First-principles data

1. PbTiO3 with the perovskite structure, (111) film at -2% biaxial strain, space group P1, pseudocubic axes a ≤ b ≤ c, single domain at 0 K and fixed strain: r2SCAN+rVV10 with PBEsol's Born charges and ε∞ (remark: this method missed its lab check; functionals give different space groups; the cell is polar, so this may be a frozen ferroelectric's response; one mode may be slightly unstable) permittivity between fields of ±1 MV/cm (normal to the film) 83.2, polarization induced by 1 MV/cm (normal to the film, in the stiffer sense) 5.35 μC/cm², energy density stored at 1 MV/cm (normal to the film, in the stiffer sense) 2.51 J/cm³
2. Nd/Al co-doped SrTiO3 perovskite (3 Nd replacing Sr and 3 Al replacing Ti per 8 f.u.), one quasi-random atomic arrangement, lattice vectors frozen at their stress-free values, symmetry P1, pseudo-cubic axes a, b, c from shortest to longest, one domain at 0 K: r2SCAN+rVV10 with PBEsol's Born charges and ε∞ (remark: this method missed its lab check; the cell is polar, so this may be a frozen ferroelectric's response; omits the quantum motion that keeps real SrTiO3 non-polar) permittivity between fields of ±1 MV/cm (along b) 95.1, polarization induced by 1 MV/cm (along b, in the stiffer sense) 7.62 μC/cm², energy density stored at 1 MV/cm (along b, in the stiffer sense) 3.43 J/cm³, polarization induced by 1 MV/cm (along b, in the softer sense) 9.04 μC/cm², energy density stored at 1 MV/cm (along b, in the softer sense) 4.19 J/cm³
3. (110)-stacked superlattice of perovskite-structured SrTiO3 and CaTiO3, 1 and 3 cation planes in turn, stress-free, space group Pcc2, pseudocubic axes a ≤ b, single domain at 0 K and fixed strain: r2SCAN+rVV10 with PBEsol's Born charges and ε∞ (remark: this method missed its lab check; the cell is polar, so this may be a frozen ferroelectric's response; omits the quantum motion that keeps real SrTiO3 non-polar) permittivity between fields of ±1 MV/cm (normal to the layers) 141, polarization induced by 1 MV/cm (normal to the layers) 12.43 μC/cm², energy density stored at 1 MV/cm (normal to the layers) 5.76 J/cm³
4. KTaO3 with the perovskite structure, film with -2% biaxial strain in the (111) plane, R-3m symmetry, pseudocubic frame with a ≤ b ≤ c, single-domain state at constant strain and 0 K: GGA-PBEsol (remark: the same calculation in r2SCAN+rVV10 missed its lab check; the soft mode is very sensitive to the pseudopotentials) permittivity between fields of ±1 MV/cm (normal to the film) 145, polarization induced by 1 MV/cm (normal to the film) 12.79 μC/cm², energy density stored at 1 MV/cm (normal to the film) 5.80 J/cm³
5. rutile TiO2 with 1 P for Ti and 1 N for O in 16 formula units, lowest arrangement found, stress-free, space group Cm, the ideal rutile cell's axes a ≤ b, single domain at 0 K and fixed strain: r2SCAN+rVV10 with PBEsol's Born charges and ε∞ (remark: this method missed its lab check; the rutile cell is partly reconstructed; the rutile cell can't hold a distortion that may lower it; the cell is polar, so this may be a frozen ferroelectric's response; undoped rutile TiO2 comes out much too soft) permittivity between fields of ±1 MV/cm (along c) 139, polarization induced by 1 MV/cm (along c) 12.18 μC/cm², energy density stored at 1 MV/cm (along c) 5.89 J/cm³
6. anatase TiO2/HfO2 (100) superlattice, 3 and 1 cation planes in turn, stress-free, space group P21/m, the ideal anatase cell's axes, single domain at 0 K and fixed strain: GGA-PBEsol (remark: the same calculation in r2SCAN+rVV10 missed its lab check) permittivity between fields of ±1 MV/cm (normal to the layers) 94.0, polarization induced by 1 MV/cm (normal to the layers) 8.23 μC/cm², energy density stored at 1 MV/cm (normal to the layers) 3.74 J/cm³
7. rutile TiO2 with 2 Sc for Ti and 1 O vacancy in 24 formula units, lowest arrangement found, stress-free, space group P1, the ideal rutile cell's axes a ≤ b, single domain at 0 K and fixed strain: GGA-PBEsol (remark: the same calculation in r2SCAN+rVV10 missed its lab check; the cell is polar, so this may be a frozen ferroelectric's response; undoped rutile TiO2 comes out much too soft) permittivity between fields of ±1 MV/cm (along c) 301, polarization induced by 1 MV/cm (along c, in the stiffer sense) 24.17 μC/cm², energy density stored at 1 MV/cm (along c, in the stiffer sense) 8.81 J/cm³, polarization induced by 1 MV/cm (along c, in the softer sense) 28.92 μC/cm², energy density stored at 1 MV/cm (along c, in the softer sense) 10.77 J/cm³
8. 24-formula-unit anatase TiO2 cell containing 2 Ga_Ti and 1 oxygen vacancy (V_O), most stable configuration found, cell and ions fully relaxed, P2/m symmetry, ideal anatase axes (a ≤ b), single-domain response at fixed strain, T = 0 K: GGA-PBEsol (remark: the same calculation in r2SCAN+rVV10 missed its lab check; its symmetry isn't settled) permittivity between fields of ±1 MV/cm (along b) 58.1, polarization induced by 1 MV/cm (along b) 5.05 μC/cm², energy density stored at 1 MV/cm (along b) 2.51 J/cm³